Q: What does transition-state theory on rev-vdW-DF2//r2SCAN+rVV10 give for the reaction Ru(tmm)(CO)3 → C7H5O3Ru* + H* (by C-H scission; Ru(tmm)(CO)3 = tricarbonyl(trimethylenemethane)ruthenium) at a full inhibitor layer of 3-hexyne (bound by hexyne → C6H9* + ½ H2; 3.2 per nm²), less one molecule per cell, on clean (0001) facet of Ru (1.57 nm² surface unit cell, gas-phase pressure of 10 Pa) (remark: not checked against measurements; assumes that the H is carried off; with estimated vibrations)?
A: The log10 of the net rate per site in s⁻¹, ignoring competing reactions (150 °C) is -11.4, the log10 of the net rate per site in s⁻¹, ignoring competing reactions (250 °C) is -9.5 and the log10 of the net rate per site in s⁻¹, ignoring competing reactions (350 °C) is -8.1.

Q: What does r2SCAN+rVV10 give for a free-standing (111) film of 5 cation layers cut from non-polar orthorhombic (Pbcn) HfO2 (indexed on a 4.9 × 5.7 × 5.2 Å cell, with 2 × (O replaced by NH) on each face per 48 Å² cell) (remark: not checked against measurements; it may have no barrier to the lower form; sensitive to the arrangement of H; only metastable; the k-mesh can miss a band edge)?
A: The electron affinity (from the bulk band edge, face with the higher vacuum level) is 1.71 eV and the electron affinity (from the bulk band edge, face with the lower vacuum level) is 1.37 eV.

Task: estimate the RPBE + a Boltzmann size-effect model result for α-TiCr$_2$ (no grain boundaries, completely diffuse surface scattering, orientation average) (remark: not checked against measurements; its bulk resistivity comes from a calculation that missed its lab check).
Answer: thin-film resistivity at 295 K (5 nm thick) 29.3 μΩ cm, thin-film resistivity at 295 K (10 nm thick) 22.8 μΩ cm, thin-film resistivity at 295 K (20 nm thick) 19.4 μΩ cm and thin-film resistivity at 295 K (50 nm thick) 17.3 μΩ cm

Q: What does B3LYP-D4/C-PCM with no outer waters give for the aqueous species Mn(O$_2$)(H$_2$O)$_4$⁺ (distorted octahedral, quintet, ligand bound by 2 O; ligand, in any protonation state: peroxide) (remark: spin-contaminated)?
A: The shortest bond length from Mn to the ligand's O is 1.883 Å, the longest bond length from Mn to the ligand's O is 1.888 Å, the shortest bond length from Mn to water is 2.077 Å and the longest bond length from Mn to water is 2.242 Å.

Task: estimate the RPBE on rescaled r2SCAN geometries result for an unsupported 0.43-nm-thick nanosheet with (0001) faces, made of WC [P-6m2, #187] (3-atomic-layer slab, W termination on both surfaces, 300 K, current ∥ [1-100]) (remark: not checked against measurements; very sensitive to the Fermi level).
Answer: ballistic conductance per width (Fermi level shifted by -0.2 eV) 2.97 G₀/nm, ballistic conductance per width (Fermi level shifted by -0.1 eV) 2.86 G₀/nm, ballistic conductance per width (Fermi level shifted by +0.1 eV) 4.45 G₀/nm and ballistic conductance per width (Fermi level shifted by +0.2 eV) 6.09 G₀/nm

Task: estimate the optB88-vdW//r2SCAN+rVV10 result for tetrakis(ethylmethylamido)hafnium adsorbed on model native oxide of Cu: Cu$_2$O(100), bridging OH coverage 5.6 per nm² (1.43 nm² supercell) (remark: not checked against measurements).
Answer: molecular adsorption energy (negative if bound) -1.51 eV

Task: estimate the r2SCAN on r2SCAN+rVV10 geometries result for a surface O atom (bonded to H and Si, and to Hf of the adsorbate; level with the adsorbate-free surface's top heavy atom) beside the adsorbed product of the step O-Hf(NEtMe)3* + MeOH → O-Hf(NEtMe)2(OMe)* + HNEtMe (earlier: Hf(NEtMe)4 binds at O-H and loses NEtMe as HNEtMe) on α-cristobalite SiO$_2$(101) surface with 4.9 single silanol groups per nm² (adsorbed at a surface density of 0.61 × 10¹⁴ per cm²) (remark: the product may have lower forms).
Answer: Bader charge of O (ground state) -1.48 e and Bader charge of O (with the core hole, counting its charge) -0.90 e

Task: estimate the DLPNO-CCSD(T)/CBS//B3LYP-D4 plus ωB97M-V/SMD solvation result for the Si–O bond-breaking reaction of Si(OH)$_2$F-OSiH$_3$ (SiO$_2$ cluster model) in water with NH$_2$OH as the O-nucleophile (extra explicit waters: 3, etchant: 1 M, mechanism: associative) (remark: this method missed its lab check).
Answer: Gibbs energy barrier at 25 °C (largest rise from the reactants or any minimum reached first) 81.7 kJ/mol and log10 of the Eyring rate per bond in s⁻¹ (25 °C, 1 mol/L of etchant) -1.5